formula  space group  system  method  remark  result
S3 Se1 Sn1 Ta1  P3m1, no. 156  neutral S vacancy (site 2 of 3), 24-atom cell  HISS+SOC  doubtful  D(E) averaged from about 0.4 eV below to about 0.4 eV above E_F 0.237 states/eV per atom
Au2 Cu3 In1 Sn6  P3̄m1, no. 164  -  r²SCAN+SOC  -  D(E) averaged from about 0.4 eV below to about 0.4 eV above E_F 0.386 states/eV per atom
As3 Mg1 Rh6 Si1  P6̄m2, no. 187  neutral Mg on the As site, 33-atom cell  r²SCAN+SOC  -  D(E) averaged from about 0.4 eV below to about 0.4 eV above E_F 0.426 states/eV per atom
As1 Fe1 Ta1  Pnma, no. 62  Mo substituting for Ta, 1 in 8  DFT (LDA)  -  D(E) averaged from about 0.4 eV below to about 0.4 eV above E_F 0.625 states/eV per atom
Au6 Ca1 La5  C2/m, no. 12  neutral Ca self-interstitial, 24-atom cell  DFT-PBEsol  -  D(E) averaged from about 0.4 eV below to about 0.4 eV above E_F 0.804 states/eV per atom
Fe1 Ti2 V3  R3̄m, no. 166  Mn substituting for Ti, 1 in 8  DFT-r2SCAN  -  D(E) averaged from about 0.4 eV below to about 0.4 eV above E_F 0.853 states/eV per atom; spin polarization near the Fermi level 22.23 %; largest atomic spin magnetic moment 3.479 Bohr magnetons
In4 Sr1 Y3  P4/mmm, no. 123  neutral Sr on the Y site (site 3 of 3), 32-atom cell  DFT-r2SCAN  -  D(E) averaged from about 0.4 eV below to about 0.4 eV above E_F 0.537 states/eV per atom
Si5 Ta4 V2  C2/c, no. 15  Ge substituting for Si (next to 3 Si, 5 Ta and 2 V), 1 in 20  DFT-r2SCAN  -  D(E) averaged from about 0.4 eV below to about 0.4 eV above E_F 0.510 states/eV per atom
Rh2NiAl3  P4/mmm  neutral Ni vacancy, 24-atom cell  DFT-HSE06  -  D(E) averaged from about 0.4 eV below to about 0.4 eV above E_F 0.222 states/eV per atom
Co3 Ga2 Mn1  P3̄m1, no. 164  neutral Co vacancy (next to 4 Ga and 4 Mn), 36-atom cell  DFT-PBEsol  -  D(E) averaged from about 0.4 eV below to about 0.4 eV above E_F 0.705 states/eV per atom; spin polarization near the Fermi level 32.84 %; total spin moment per cell 24.41 Bohr magnetons; largest atomic spin magnetic moment 2.988 Bohr magnetons
Ni1 Pd3 Si4  Pm, no. 6  -  DFT-r2SCAN  -  D(E) averaged from about 0.4 eV below to about 0.4 eV above E_F 0.279 states/eV per atom
Sr3Fe2CoO9  P-3m1  La substituting for Sr (site 1 of 2), 1 in 9  DFT-r2SCAN  -  D(E) averaged from about 0.4 eV below to about 0.4 eV above E_F 0.221 states/eV per atom; spin polarization near the Fermi level -23.21 %; total spin moment per cell 29.01 Bohr magnetons; largest atomic spin magnetic moment 3.133 Bohr magnetons